According to r2SCAN, ZrO2 (polar orthorhombic, Pca2_1) co-doped with Y on 12.5% and Si on 6.25% of cation sites, with charge-compensating vacancies on 3.12% of the O sublattice (stress-free, Zr26Y4Si2O62 SQS supercell, one configuration) (remark: not checked against measurements) has a mean electronic dielectric constant of 4.73. According to r2SCAN on HSE06 geometries, chlorine at the oxygen position paired with an oxygen-site vacancy in monoclinic ZrO2 (charge +2, spin 1/2, on the O site with 3 Zr at a mean 2.09 Å and the O site with 3 Zr at a mean 2.09 Å, about C1 symmetry, nucleus: Zr with 6 O at 2.03 to 2.29 Å and 1 Cl at 2.55 Å, 6.07 Å from the atom with the most spin) (remark: hardly checked against measurements for such a metal; the orbital term is left out, and may be large; the isotropic part lacks core polarization; in a test radical the isotropic part was over 25% off the all-electron value) has a Zr-91 spin-dipolar hyperfine constant A_dip (A∥ = A_iso + 2A_dip) of -1.63 MHz. At the HISS level, an O vacancy with Mg in place of Hf beside it near the interface of monoclinic HfO2(001) on amorphous SiO2 (defect depth 0.2 Å from interface 1, host m-HfO2) (remark: one site in one model; the defect moves or rebonds away from this site; a nearby site is lower; a lower state of another sort isn't counted; involves a charge at which the stack's own anions bond to each other; the same calculation in HSE06 missed its lab check) shows an ε(+2/0) − E_VBM (monoclinic HfO2) of 2.49 eV. According to HSE06, a Si vacancy near the interface of nitrided SiO2 on the polar faces of 4H-SiC (3.8 Å into the 4H-SiC from interface 2, the C face, (000-1), of 4H-SiC against nitrided SiO2, at a site bonded to 4 C) (remark: one site in one model; the defect moves or rebonds away from this site; this method missed its lab check) has a U_eff = E(q+1) + E(q−1) − 2E(q) at q = -1 of 0.45 eV. According to rev-vdW-DF2, the band of the antisymmetric Mo-C stretch of C bonded to Mo and O (3 modes per cell) at the reacting site after the step Mo(CO)6 → Mo(CO)5* + CO on (0001)-oriented β-Si3N4 with 6.0 NH2 and 6.0 NH surface species per nm² (computational cell 1.5 nm² in area) (remark: not checked against measurements; the product may have lower forms; less sure, as it couples to atoms that were held) has an IR intensity per cell from the dynamic dipole normal to the surface of 3.2 km/mol. At the PBEsol on HSE06 geometries level, nitrogen at the oxygen position paired with strontium at the hafnium position in ordered Hf0.5Zr0.5O2 [Pc, monoclinic] (polar orthorhombic phase, Hf and Zr in alternate (001) planes, charge 0, spin 1/2, on the O site with 2 Hf and 1 Zr at a mean 2.11 Å, about C1 symmetry, nucleus: Zr with 6 O at 1.99 to 2.26 Å and 1 N at 2.19 Å, 2.19 Å from the atom with the most spin) (remark: the isotropic part is numerically unsure by about 3 MHz; the isotropic part lacks core polarization) shows an a_iso(⁹¹Zr) of 7.46 MHz. At the LAK on r2SCAN geometries level, an In atom (bonded to 6 O; 2.15 Å from the defect) at an O vacancy (charge +2; the missing O was bonded to 4 In; nearest metals In at 2.1 Å, In at 2.2 Å, In at 2.4 Å, In at 2.7 Å and In at 3.2 Å) in amorphous indium gallium oxide with an atomic In:Ga ratio of 2:1 (remark: such values missed their lab check, which had only other elements; a learned potential made the glass) shows a QCC C_Q for In-115 of -281 MHz. At the HSE06 on r2SCAN geometries level, an O atom (bonded to 3 Ga; 3.67 Å from the defect) at interstitial H (charge -1; as a hydroxyl; nearest metals Ga at 2.5 Å, Ga at 2.5 Å, Ga at 2.5 Å, Zn at 2.6 Å and Ga at 3.2 Å) in amorphous Ga-Zn oxide (Ga:Zn = 5:1) (remark: such values missed their lab check; a learned potential made the glass; metals trap two of the electrons) shows a ¹⁷O NMR quadrupolar coupling parameter C_Q of 4.93 MHz. According to r2SCAN, aluminum at the scandium position paired with fluorine at the oxygen position in cubic Sc2O3 [Ia-3, cubic] (ground-state configuration in each charge state) (remark: not checked against measurements) has an algebraically smallest eigenvalue of Pij, the elastic dipole tensor, in the +1 charge state with EF at the valence-band edge (positive if the crystal expands) of -10.2 eV, an intermediate principal double-force moment of the defect (elastic dipole, positive = expansive), charge +1, Fermi level at the top of the valence band of -7.1 eV and an elastic dipole tensor, max. principal value (q = +1, EF at VBM, > 0 for expansion) of -5.7 eV. According to r2SCAN-D4/SMD//B3LYP-D4, aqueous-phase rupture of the Zr–O linkage in Zr(OH)3-OZr(OH)3, a cluster mimicking ZrO2, by HF2⁻ in the presence of NH4⁺ (pathway with the new ligand coordinating to the metal first, 3 additional explicit waters, preformed etchant complex at 1 mol/L) (remark: this method missed its lab check; the change with temperature is unreliable; the metal has fewer neighbors than in many solids, so may react far more easily than its film; the metal may hold too few waters; ωB97M-V's barriers on metals are below measured ones; forms with a further bridge, which can be much lower, were left out) has a log10 of the pseudo-first-order Eyring rate constant per bond in s⁻¹ at 80 °C and 1 mol/L preassociated etchant of 6.4. At the r2SCAN+rVV10 level, the band of the bend of OH bonded to Hf and Ti (one mode per cell) at the reacting site after the step Hf-O-H* + TiCl4 → Hf-O-TiCl3* + HCl (earlier: HfCl4 binds at O-H and loses Cl as HCl, then H2O replaces the grafted group's Cl with OH, releasing HCl (three times)) on α-cristobalite SiO2(101) with 4.9 single silanols per nm² (1.6 nm² cell) (remark: the product may have lower forms) shows a weight of the assigned motion in the band of 63 %. According to r2SCAN, an OH-treated Ga dangling bond (N3 back-bonded) near the Si3N4/Al0.25Ga0.75N interface on the polar faces (Al0.25Ga0.75N side of interface 1 with Si3N4 (Al0.25Ga0.75N(0001), metal polarity), distance 0.6 Å) (remark: one site in one model; the passivant also bonds to other atoms; its depth differs with its charge; this method missed its lab check) has a r(O-H) at charge 0 of 0.985 angstrom, a harmonic O-H stretch wavenumber, charge state 0 of 3328 cm-1, an anharmonically corrected O-H stretching frequency, q = 0 of 3029 cm-1, a harmonic ν̃(O–D) for defect charge 0 of 2423 cm-1 and an anharmonic O-D stretching frequency, charge state 0 of 2266 cm-1. At the r2SCAN level, Nb migration by the interstitial mechanism in RhSi [Pnma] (axes b < a < c) shows a Bader charge of Nb in the lowest-energy configuration of 1.22 e, a Nb magnetic moment in the lowest-energy configuration of 0 μ_B, a relaxation volume Ω_rel of the lowest-energy state of 26.3 Å³, a d_min(Nb-Rh) in the lowest-energy configuration of 2.45 angstrom and a d_min(Nb-Si) in the lowest-energy configuration of 2.53 angstrom. At the optB88-vdW//rev-vdW-DF2 level, the dissociation of adsorbed SiCl3CH2CHCH2 into adsorbed SiCl2CH2CHCH2 and Cl on Ni/Si-terminated NiSi(010) (b < a < c setting) (remark: not checked against measurements) shows a ΔE of reaction with adsorbates at infinite separation of -1.02 eV. At the RPBE//rev-vdW-DF2 level, the reaction MoO2Br2(a) + Si(a) → MoO2Br(a) + SiBr(a) on Mo/Si-terminated (110) tetragonal MoSi2 (remark: this method puts whole depositions too far uphill) shows a ΔE of reaction with adsorbates at infinite separation of 0.37 eV. According to rev-vdW-DF2, the reaction Si(CH3)(CHCH2)* → SiCH3* + CH2CH* on Al/Cu-terminated θ-CuAl2(101) (remark: the surface itself rearranges) has a dTS(C-Si), breaking bond of 2.53 angstrom, an absolute value of the transition-state imaginary frequency, frozen slab of 86 cm-1, a q_Bader(ads) at the TS of -1.73 e and a change in forward activation energy on including zero-point energy of -0.04 eV. According to HSE06, nitrogen at the oxygen position paired with sodium at the magnesium position in rock salt MgO (charge -1, spin 1/2, about C4v symmetry, nucleus: O with 5 Mg at 2.00 to 2.09 Å and 1 Na at 2.22 Å, 3.11 Å from the atom with the most spin, mean of 4 alike) has a ¹⁷O principal hyperfine coupling constant (smallest in magnitude) of -0.74 MHz, a ¹⁷O principal hyperfine coupling constant (middle by magnitude) of -0.75 MHz, a ¹⁷O A-tensor eigenvalue of largest magnitude of -6.92 MHz and a core-polarization contribution to the ¹⁷O isotropic hyperfine coupling constant of 1.47 MHz. At the ωB97M-V//ωB97X-D3(BJ) level, the gas-phase dissociation SeH(hmds)⁺ → Se(hmds)⁺ + H (hmds: bis(trimethylsilyl)amido) (remark: not checked against measurements; a ground state's spin is unsure) shows a ΔE of dissociation at 0 K of 2.87 eV. At the binary-encounter-Bethe (BEB) theory on G0W0 levels//ωB97X-D3(BJ) level, gaseous Te(OH)2 (name: dihydroxotellurium) (remark: not checked against measurements) shows an electron impact energy at maximum σ_ion of 72 eV. At the r2SCAN level, an O atom (bonded to 3 Ga; 3.16 Å from the defect) at an O vacancy with two H 3.5 and 4.1 Å away (charge 0; as two H on metals; the missing O was bonded to 1 In and 2 Ga; the metals nearest to the vacant site are Ga at 2.0 Å, In at 2.0 Å, Ga at 2.3 Å, In at 3.0 Å and In at 3.5 Å) in amorphous indium gallium oxide with an atomic In:Ga ratio of 1:2 (remark: not checked against measurements; a learned potential made the glass; with the core hole its sign may differ) shows an initial-state O 1s core-level binding energy shift relative to the O average in the defect-free film of -0.42 eV and an initial-state ΔBE(O 1s) vs. the same atom without the defect of -0.53 eV. According to transition-state theory with Eckart tunneling on ωB97M-V//ωB97X-D3(BJ), the gas-phase reaction Mo(N(CH3)2)4 + cyclo[NHSiH2NHSiH2] → Mo(cyclo[NSiH2NHSiH2])(N(CH3)2)3 + HN(CH3)2 (second reactant: a molecular model of a silazane ring of two Si; surface modeled: silicon nitride) (remark: not checked against measurements; a structure keeps a stray imaginary mode) has a log₁₀[k∞(100 °C)/(cm³ molec⁻¹ s⁻¹)] of -22.1, a log₁₀[k∞(200 °C)/(cm³ molec⁻¹ s⁻¹)] of -20.8, a log₁₀[k∞(300 °C)/(cm³ molec⁻¹ s⁻¹)] of -19.9 and a log₁₀[k∞(400 °C)/(cm³ molec⁻¹ s⁻¹)] of -19.2. At the harmonic transition-state theory on RPBE//rev-vdW-DF2 level, the reaction Ru(Me-amd)2(CO)2* → Ru(Me-amd)2(CO)* + CO* on Ru(10-15) precovered with 10.6 B per nm² (1.69 nm² cell, Me-amd: N,N'-dimethylacetamidinate) (remark: the surface itself rearranges; a bond is so stretched that an adsorbate may be little more than its pieces; the barrier may be far too high, as the path may not begin at the reactant's lowest pose; the saddle has no imaginary mode on a rigid slab; the search may have missed a lower arrangement of the layer; may be too fast, as any rise to the separated fragments isn't counted) shows a log10 kf(200 °C) in s⁻¹ of 7.0, a log10 kf(300 °C) in s⁻¹ of 7.9 and a log10 kf(400 °C) in s⁻¹ of 8.6. According to r2SCAN molecular dynamics, the recoil ejection of Al from the surface of O-modified Al(110) (2.2 O nm⁻² added to the bare surface) (kick along the outward normal to Al, 6 Al-Al and 2 Al-O bonds to the surface, 1.29 Å below the highest atom, 0.90 nm² cell at 0 K, one trajectory at 8.335 eV recoil) has a net upward shift of the aluminum atom 71.41 fs into the trajectory of 3.57 angstrom, a net upward shift of the aluminum atom 83.03 fs into the trajectory of 4.02 angstrom, a net upward shift of the aluminum atom 99.32 fs into the trajectory of 4.54 angstrom, a net upward shift of the aluminum atom 119.92 fs into the trajectory of 5.02 angstrom and a net upward shift of the aluminum atom 149.8 fs into the trajectory of 5.54 angstrom. According to PBE0-D3(BJ)//ωB97X-D3(BJ), the gas-phase proton-transfer reaction Rh(NH2)2F4 + NH3 → Rh(NH2)3F3 + HF (remark: the same calculation in ωB97M-V missed its lab check on activation energies; spin-contaminated; part of the path wasn't followed, so the barrier may be higher) has a Δ‡H at 298 K (doublet PES, referenced to separated reactants) of 101.2 kJ mol⁻¹. At the r2SCAN level, interstitial F near the a-Al2O3/a-InGaZn4O7 interface (0.9 Å into the amorphous Al2O3 from interface 1, bonded to 1 Al + 1 Ga + 1 Zn at charge -1) (remark: one site in one model; shallow levels aren't counted) shows a lowest-formation-energy charge state across the whole amorphous InGaZn4O7 band gap of -1 e. At the r2SCAN + harmonic transition-state theory level, a germanium dangling bond with two Si back-bonds and one Ge back-bond near the SiO2/Si0.5Ge0.5(001) interface, Si0.5Ge0.5 relaxed (0.5 Å into the Si0.5Ge0.5 from interface 2, total charge +1, reaction: Ge-H + H in a bond of the channel → bare Ge + H2) (remark: one path at one site in one model; the reactants have a lower arrangement; only H's modes are counted; no tunnelling; the same calculation in HSE06 missed its lab check) shows a kH/kD for the forward reaction at 125 °C of 1.9 and a kH/kD for the forward reaction at 400 °C of 1.6. At the r2SCAN ΔSCF on r2SCAN+rVV10 geometries level, a C atom (in CH3; bonded to 3 H, and to Zn of the surface) of the adsorbed product of the step InMe3 → InMe2* + Me* on pristine (10-10)-oriented slab of wurtzite-phase ZnO (adsorption density 0.75 nm⁻²) (remark: its lab check passed, but had no case like this; the product may have lower forms) shows an EB(C 1s) (adsorbate-free surface E_vac = 0, calibrated to one experimental line) of 287.86 eV. At the DD-r2SCAN level, C on O's site next to Ta on Hf's site in monoclinic HfO2 [P21/c] (in its lowest form at each charge) (remark: the supercell may bias an open shell's anisotropy; not checked against measurements) shows an algebraically smallest eigenvalue of Pij, the elastic dipole tensor, in the +2 charge state with EF at the valence-band edge (positive if the crystal expands) of -4.2 eV, an intermediate principal double-force moment of the defect (elastic dipole, positive = expansive), charge +2, Fermi level at the top of the valence band of 1.4 eV and an elastic dipole tensor, max. principal value (q = +2, EF at VBM, > 0 for expansion) of 6.2 eV. According to HSE06 (relaxed in HSE06), amorphous In2O3 with an O vacancy (remark: a learned potential made the glass; not checked against measurements; the RPA puts such levels lower in energy; some of its traps are shallow in r2SCAN, and may ionise in a larger cell) has a std. dev. over samples of the +2/0 transition energy level, most stable site for each charge of 0.14 eV. According to ωB97X-D3(BJ), gaseous Co(acac)(C4H6) (name: (acetylacetonato)(butadiene)cobalt) has an oxygen–cobalt–oxygen angle of 97 degrees. According to r2SCAN, an In atom (bonded to 6 O; 2.66 Å from the defect) at interstitial H (charge -1; as a hydroxyl; nearest metals In at 2.6 Å, In at 2.7 Å, In at 2.7 Å, In at 3.0 Å and In at 3.1 Å) in amorphous In-Ga-Zn oxide (In:Ga:Zn = 4:1:1) (remark: not checked against measurements; a learned potential made the glass; it may ionize in a larger cell; metals trap two of the electrons, and in HSE06 such forms are almost never as stable as charge +1; without the cell's charged background, about 0.2 eV higher per unit of positive charge; with the core hole its sign may differ) has an initial-state In 1s core-level binding energy shift relative to the In average in the defect-free film of 0.00 eV and an initial-state ΔBE(In 1s) vs. the same atom without the defect of -0.14 eV. According to HSE06 on r2SCAN geometries, an O atom (bonded to 1 Ga and 3 Zn; 3.33 Å from the defect) at an O vacancy (charge 0; the missing O was bonded to 2 Ga and 1 Zn; nearest metals Ga at 1.4 Å, Zn at 1.9 Å, Ga at 2.0 Å, Ga at 3.3 Å and Ga at 3.4 Å) in amorphous gallium zinc oxide with an atomic Ga:Zn ratio of 1:1 (remark: such values missed their lab check; a learned potential made the glass) has a ¹⁷O NMR quadrupolar coupling parameter C_Q of -3.76 MHz.